Calculated properties

Crystal  Symmetry  System  Theory  Remark  Result
initially bare Ni(111), after adsorbing 19.2 H per nm²  -  0.62 nm² cell  RPBE//r²SCAN+rVV10  its electronic state is in doubt; r2SCAN+rVV10 missed its lab check on level shifts  work function 4.88 eV; change in work function from the unmodified surface -0.04 eV
TaSi2 (tantalum disilicide)  P6_222  unsupported Ø 0.48 nm nanowire with [2-1-10] axial orientation, made, 6 atoms/cell, cell formula Ta2Si4  r²SCAN  this method missed its lab check on elements' work functions; partly reconstructed from the ideal cut; counted from a Fermi level inside its gap  work function 4.34 eV
Ru (elemental ruthenium)  P6_3/mmc  isolated 0.64 nm thick (0001) slab, slab of 3 atomic layers, ordered Cl adlayer (7.9 atoms/nm²) on the top surface  PBEsol on rescaled r²SCAN geometries  this method missed its lab check on elements' work functions  work function Φ averaged over both faces 5.17 eV
intermetallic IrAl  Pm-3m  unsupported Ø 1.33 nm nanowire with [111] axial orientation, made, 54 atoms/cell, cell formula Al27Ir27  r²SCAN  this method missed its lab check on elements' work functions; magnetic here, unlike the bulk, perhaps spuriously  work function 5.01 eV
an adlayer of MeCp on Rh(111)  -  1.01 nm² cell  rev-vdW-DF2  -  φ (coverage 1.0 nm⁻²) 4.41 eV; layer-averaged Bader charge of the adsorbates at a surface density of 1.0 nm⁻² -0.12 e; φ (coverage 2.0 nm⁻²) 3.94 eV; layer-averaged Bader charge of the adsorbates at a surface density of 2.0 nm⁻² -0.22 e; φ (coverage 3.0 nm⁻²) 3.58 eV; layer-averaged Bader charge of the adsorbates at a surface density of 3.0 nm⁻² -0.28 e
initially bare Mo(110), after adsorbing 14.3 H per nm²  -  0.84 nm² cell  RPBE//r²SCAN+rVV10  r2SCAN+rVV10 missed its lab check on level shifts  work function 4.50 eV; change in work function from the unmodified surface 0.12 eV
pseudomorphic Pt overlayer on single-layer WS2  -  3 ML film  r²SCAN+rVV10  -  work function 5.22 eV; shortest interfacial bond length to substrate S 2.33 Å; first-layer Bader charge per atom -0.03 e; absolute Hirshfeld spin moment per atom of the top layer 0.00 μB; d-band center of the topmost atomic layer (EF = 0) -2.07 eV
pseudomorphic Rh film on Nb(100)  -  3 ML film  r²SCAN+rVV10  -  work function 4.20 eV; shortest interfacial bond length to substrate Nb 2.67 Å; first-layer Bader charge per atom -0.71 e; absolute Hirshfeld spin moment per atom of the top layer 0.00 μB; d-band center of the topmost atomic layer (EF = 0) -1.60 eV
layer of CO adsorbed on the silicon-terminated (210) face of TiSi (indexed with b < c < a)  -  in-plane cell area 0.97 nm²  rev-vdW-DF2  -  φ (coverage 6.2 nm⁻²) 5.61 eV; layer-averaged Bader charge of the adsorbates at a surface density of 6.2 nm⁻² -0.31 e; φ (coverage 8.2 nm⁻²) 5.79 eV; layer-averaged Bader charge of the adsorbates at a surface density of 8.2 nm⁻² -0.31 e; φ (coverage 9.2 nm⁻²) 5.90 eV; layer-averaged Bader charge of the adsorbates at a surface density of 9.2 nm⁻² -0.32 e
bare W(110) surface  -  inhibitor layer of N,N-dimethylaniline (bound by PhNMe2 → C8H10N* + ½ H2), 1.48 nm² slab cell, inhibitor loading 0.7 molecules/nm²  r²SCAN+rVV10  -  work function 3.83 eV
Cu (copper)  Fm-3m  isolated 3.1 nm thick (111) slab, slab of 15 atomic layers, ordered H adlayer (9 atoms/nm²) on the top surface  r²SCAN  this method missed its lab check on elements' work functions  work function Φ averaged over both faces 4.83 eV
adlayer of ScCp on Al/Sc-terminated Al3Sc(111)  -  in-plane cell area 2.03 nm²  rev-vdW-DF2  -  φ (coverage 3.4 nm⁻²) 3.69 eV; layer-averaged Bader charge of the adsorbates at a surface density of 3.4 nm⁻² 0.65 e; φ (coverage 3.9 nm⁻²) 3.33 eV; layer-averaged Bader charge of the adsorbates at a surface density of 3.9 nm⁻² 0.53 e; φ (coverage 4.4 nm⁻²) 3.26 eV; layer-averaged Bader charge of the adsorbates at a surface density of 4.4 nm⁻² 0.45 e
pseudomorphic Fe film on Pt(110)  -  3 ML film  r²SCAN+rVV10  the slab's magnetism may be an artefact  work function 4.10 eV; shortest interfacial bond length to substrate Pt 2.61 Å; first-layer Bader charge per atom 0.54 e; absolute Hirshfeld spin moment per atom of the top layer 3.18 μB; d-band center of the topmost atomic layer (EF = 0) -1.32 eV
Pt (platinum)  Fm-3m  isolated 0.45 nm thick (111) slab, 2 ML thick  r²SCAN on rescaled PBEsol geometries  this method missed its lab check on elements' work functions  work function 5.66 eV
initially bare RuAl(110), after adsorbing 23.9 H per nm²  -  1.00 nm² cell  rev-vdW-DF2//r²SCAN+rVV10  r2SCAN+rVV10 missed its lab check on level shifts; r2SCAN+rVV10's magnetism here may be an artefact  work function 4.79 eV; change in work function from the unmodified surface -0.14 eV
Ir (iridium)  Fm-3m  isolated 1.78 nm thick (111) slab, slab of 8 atomic layers, ordered O adlayer (7.8 atoms/nm²) on the top surface  r²SCAN  this method missed its lab check on elements' work functions  work function Φ averaged over both faces 5.83 eV
Si-terminated IrSi(011) surface with adsorbed O atoms (lattice axes b < a < c)  -  in-plane cell area 1.57 nm²  rev-vdW-DF2  the surface itself rearranges; at best metastable in rev-vdW-DF2; may be far too high, as forms that rebuild the surface were set aside  φ (coverage 12.7 nm⁻²) 6.59 eV; layer-averaged Bader charge of the adsorbates at a surface density of 12.7 nm⁻² -1.33 e; φ (coverage 13.3 nm⁻²) 6.57 eV; layer-averaged Bader charge of the adsorbates at a surface density of 13.3 nm⁻² -1.34 e; φ (coverage 15.3 nm⁻²) 6.22 eV; layer-averaged Bader charge of the adsorbates at a surface density of 15.3 nm⁻² -1.30 e
aluminum (111) surface, bare before adsorption, with 1.2 × 10¹⁴ O atoms/cm² adsorbed  -  surface area of 0.83 nm² per cell  rev-vdW-DF2//r²SCAN+rVV10  r2SCAN+rVV10 missed its lab check on level shifts  work function 4.21 eV; change in work function from the unmodified surface -0.03 eV
adlayer of iPr-dad on Ni/Si-terminated NiSi(111)  -  1.54 nm² cell, iPr-dad: 1,4-diisopropyl-1,4-diazabutadiene  rev-vdW-DF2  -  φ (coverage 2.6 nm⁻²) 3.04 eV; layer-averaged Bader charge of the adsorbates at a surface density of 2.6 nm⁻² -1.48 e
NbP (niobium monophosphide)  I4_1md  unsupported Ø 0.78 nm nanowire with [100] axial orientation, made, 10 atoms/cell, cell formula Nb5P5  PBEsol on rescaled r²SCAN geometries  this method missed its lab check on elements' work functions  work function 4.29 eV
one cesium atom on an unsupported, defect-free monolayer of 1H-NbS2  -  adsorption site, 48-atom periodic sheet  rev-vdW-DF2  -  adatom-side work function 4.49 eV
pseudomorphic Pd film on Mo(100)  -  2 ML film  r²SCAN+rVV10  the slab's magnetism may be an artefact  work function 4.59 eV; shortest interfacial bond length to substrate Mo 2.63 Å; first-layer Bader charge per atom -0.42 e; absolute Hirshfeld spin moment per atom of the top layer 0.01 μB; d-band center of the topmost atomic layer (EF = 0) -1.73 eV
an adlayer of CN on Si-terminated ZrSi2(021) (axes c < a < b)  -  0.92 nm² cell  rev-vdW-DF2  the surface itself rearranges; may be far too high, as forms that rebuild the surface were set aside  φ (coverage 15.3 nm⁻²) 7.08 eV; layer-averaged Bader charge of the adsorbates at a surface density of 15.3 nm⁻² -1.82 e
MoSi2 (moly disilicide)  I4/mmm  isolated 0.68 nm thick (110) slab, slab of 3 atomic layers, ordered H adlayer (5.6 atoms/nm²) on the top surface  PBEsol on rescaled r²SCAN geometries  this method missed its lab check on elements' work functions  work function Φ averaged over both faces 4.75 eV
an adlayer of NO on Sc/Si-terminated ScSi(010) (axes c < a < b)  -  1.16 nm² cell  rev-vdW-DF2  the surface itself rearranges; the program warned about an electronic state  φ (coverage 3.4 nm⁻²) 4.29 eV; layer-averaged Bader charge of the adsorbates at a surface density of 3.4 nm⁻² -1.86 e
layer of Co adatoms on the Si-terminated (111) surface of CoSi2  -  in-plane cell area 1.12 nm²  rev-vdW-DF2  -  φ (coverage 0.9 nm⁻²) 5.06 eV; layer-averaged Bader charge of the adsorbates at a surface density of 0.9 nm⁻² -0.28 e; φ (coverage 2.7 nm⁻²) 4.92 eV; layer-averaged Bader charge of the adsorbates at a surface density of 2.7 nm⁻² -0.30 e; φ (coverage 5.4 nm⁻²) 4.79 eV; layer-averaged Bader charge of the adsorbates at a surface density of 5.4 nm⁻² -0.36 e
NbAs  I41md  free-standing 1.77 nm thick (001) film, 12 atomic layers, unlike faces with the top one Nb-terminated, with 8.3 F atoms/nm² adsorbed in an ordered layer on the top face  PBEsol on rescaled r²SCAN geometries  this method missed its lab check on elements' work functions  work function Φ averaged over both faces 5.38 eV
Si-terminated NbSi2(10-12) with additional Si adatoms on top  -  in-plane cell area 1.53 nm²  rev-vdW-DF2  -  φ (coverage 0.7 nm⁻²) 5.04 eV; layer-averaged Bader charge of the adsorbates at a surface density of 0.7 nm⁻² 0.04 e; φ (coverage 7.8 nm⁻²) 4.78 eV; layer-averaged Bader charge of the adsorbates at a surface density of 7.8 nm⁻² -0.09 e; φ (coverage 9.8 nm⁻²) 4.77 eV; layer-averaged Bader charge of the adsorbates at a surface density of 9.8 nm⁻² -0.04 e
pseudomorphic Ni on Ir(110)  -  1 monolayer  r²SCAN+rVV10  -  work function 4.53 eV; shortest interfacial bond length to substrate Ir 2.47 Å; first-layer Bader charge per atom 0.27 e; absolute Hirshfeld spin moment per atom of the top layer 0.97 μB; d-band center of the topmost atomic layer (EF = 0) -1.70 eV
Ag  Fm-3m  free-standing 1.42 nm thick (111) film, 6 atomic layers  PBEsol on rescaled r²SCAN geometries  this method missed its lab check on elements' work functions  work function 4.58 eV
pseudomorphic Os on Ag(111)  -  3 monolayers  r²SCAN+rVV10  -  work function 5.17 eV; shortest interfacial bond length to substrate Ag 2.87 Å; first-layer Bader charge per atom -0.07 e; absolute Hirshfeld spin moment per atom of the top layer 0.00 μB; d-band center of the topmost atomic layer (EF = 0) -1.56 eV
adlayer of atomic O on Ni-terminated δ-Ni2Si(100) (axes b < a < c)  -  in-plane cell area 1.05 nm²  rev-vdW-DF2  -  φ (coverage 1.0 nm⁻²) 5.19 eV; layer-averaged Bader charge of the adsorbates at a surface density of 1.0 nm⁻² -1.30 e; φ (coverage 3.8 nm⁻²) 5.70 eV; layer-averaged Bader charge of the adsorbates at a surface density of 3.8 nm⁻² -1.27 e; φ (coverage 5.7 nm⁻²) 6.22 eV; layer-averaged Bader charge of the adsorbates at a surface density of 5.7 nm⁻² -1.27 e